{"compound": "V3Pd2", "space_group": "I4/mmm", "method": "r²SCAN", "lattice constant a [Å]": 2.969, "lattice constant c [Å]": 15.76}